First-principles data

r2SCAN meta-GGA predicts that orthorhombic Sc3IrC4 [Immm, no. 71] has a single-crystal elastic constant C11 of 279 GPa, a single-crystal elastic constant C12 of 139 GPa, a single-crystal elastic constant C13 of 89.6 GPa, a single-crystal elastic constant C22 of 412 GPa, a single-crystal elastic constant C23 of 155 GPa and a single-crystal elastic constant C33 of 405 GPa.
r2SCAN meta-GGA gives monoclinic LaBiO3 [P21/c, no. 14] a mass density of 7.69 g cm⁻³.
r2SCAN meta-GGA predicts that orthorhombic MgZn4 [Cmcm, no. 63] has a perceptual lightness L* of 93, a CIELAB a* of 0.00, a b* value of -1 and a C*_ab of 1.
r2SCAN meta-GGA gives orthorhombic SrRh2Ga3 [Cmcm, no. 63] a Rh 4d orbital occupancy per atom of 8.4, a Rh 4d-band center vs. E_F (occupied states) of -2.65 eV, a Ga 4s orbital occupancy per atom of 1.1, a Ga 4s-band center vs. E_F (occupied states) of -6.92 eV, a Ga 4p orbital occupancy per atom of 2.2 and a Ga 4p-band center vs. E_F (occupied states) of -3.20 eV.
r2SCAN meta-GGA predicts that orthorhombic Sr2Pt2Zn [Immm, no. 71] has a single-crystal elastic constant C44 of 25.0 GPa, a single-crystal elastic constant C55 of 25.8 GPa and a single-crystal elastic constant C66 of 41.7 GPa.
r2SCAN meta-GGA gives tetragonal SrCu6Sn2 [P4/mmm, no. 123] a theoretical band gap including spin-orbit coupling of 0.00 eV.
r2SCAN meta-GGA gives orthorhombic TiNb14Ir [Cmmm, no. 65] a DOS at the Fermi level (SOC included) of 1.16 per eV per atom and a cohesive energy E_c including the spin-orbit interaction of 6.36 eV per atom.
r2SCAN+rVV10 gives triclinic C10H4O2S4 [P-1, no. 2] an enthalpy of formation of -0.06 eV per atom.
r2SCAN+rVV10 predicts that triclinic C16H20CuN14 [P-1, no. 2] has an electron effective mass m_n* (density of states) of 9.2 m0, an effective density of states in the conduction band at 300 K of 7e+20 per cm³, an energy distance to the next-lowest conduction band with the same spin orientation of 0.73 eV, a separation between the spin-up and spin-down conduction band minima of 0.73 eV, an effective hole mass of 19 m0 and a hole DOS mass m_dh of 8.2 m0.
r2SCAN meta-GGA predicts that monoclinic Li2PbHgF8 [C2/m, no. 12] has a ⟨q_Bader⟩(Li) of 0.93 e, a ⟨q_Bader⟩(Pb) of 2.51 e, a ⟨q_Bader⟩(Hg) of 1.33 e and a ⟨q_Bader⟩(F) of -0.71 e.
HSE06 hybrid DFT gives monoclinic Li4YTaO6 [C2, no. 5] a theoretical bandgap of 5.91 eV.
r2SCAN+rVV10 shifted to the HSE06 gap predicts that tetragonal Li2HgCl4 [P-42m, no. 111] has a refractive index n (λ → ∞) of 1.76, a high-frequency relative permittivity of 3.09, a RI at 589 nm of 1.80, a long-wavelength birefringence of 0.002, a birefringence Δn at 589 nm of 0.000 and an Abbe no. of 25.
r2SCAN+rVV10 shifted to the HSE06 gap gives monoclinic Pb2ZnO2Br2 [C2/m, no. 12] a n(589 nm) nearly ⊥ ab of 2.30, a refractive index at 589 nm for light polarized along b of 2.37 and a 589 nm refractive index along an indicatrix axis inclined at 9° to a of 2.45.
r2SCAN meta-GGA gives hexagonal YIr3Ge2 [P6/mmm, no. 191] an electronic density of states at the Fermi level N(E_F) of 0.24 per eV per atom.
r2SCAN meta-GGA gives monoclinic Na4BiInO6 [C2, no. 5] an enthalpy of formation of -1.67 eV per atom.
r2SCAN+rVV10 shifted to the HSE06 gap gives TlTbCdCl6 [P-31c] (remark: 4f levels left out) an E_onset (direct absorption, α = 1/μm) of 5.02 eV, a theoretical energy difference ΔE (absorption onset minus band gap) of 0.37 eV, an E_onset (direct absorption, α = 10/μm) of 5.68 eV, an α_direct at λ = 589 nm of 0.00 per μm and an ideal solar cell efficiency for a 0.5 μm thick absorber with direct absorption only of 0.0 %.
r2SCAN meta-GGA predicts that tetragonal MgPd6Au2 [P42/mnm, no. 136] has a volume of 15.6 Å^3/atom.
r2SCAN meta-GGA gives Y2Pd2Ga3 [C2/m] a Pd–Ga nearest-neighbor distance of 2.62 Å, a distance between nearest gallium atoms of 2.66 Å and an Y–Pd nearest-neighbor distance of 2.89 Å.
r2SCAN + SOC gives triclinic C14H15BrN2O [P-1, no. 2] a hole-band spin splitting of 0.00 meV, an α (VB spin splitting) of 0.00 eV Å, a conduction-band spin splitting of 0.00 meV and a conduction-band spin-splitting coefficient α of 0.00 eV Å.
r2SCAN+rVV10 gives hexagonal Ce2At3Br3 [P-6, no. 174] a volume of 35.6 Å^3/atom.
r2SCAN meta-GGA predicts that hexagonal LiNdGe [P-62m, no. 189] has a 5d-projected local density of states at the Fermi level per eV per neodymium atom of 0.029, a 4s-projected local density of states at the Fermi level per eV per germanium atom of 0.00 and a 4p-projected local density of states at the Fermi level per eV per germanium atom of 0.041.
r2SCAN meta-GGA gives tetragonal CaPd4Bi2 [P42/mnm, no. 136] an enthalpy of formation of -0.45 eV per atom.
r2SCAN shifted to the HSE06 gap gives rhombohedral K2CeTe3O12 [R-3m, no. 166] a refractive index n (λ → ∞) of 1.81, a high-frequency relative permittivity of 3.28, a RI at 589 nm of 1.85, a long-wavelength birefringence of 0.053, a birefringence Δn at 589 nm of 0.061 and an Abbe no. of 25.
r2SCAN meta-GGA predicts that orthorhombic La5RuGa2 [Pbam, no. 55] has a shear modulus of 17.0 GPa, a Young's modulus of elasticity of 45.5 GPa, a Poisson ratio of 0.34, a mass density of 6.60 g cm⁻³, a bulk modulus −V(∂P/∂V) of 45.9 GPa and a universal anisotropy index A^U of 0.39.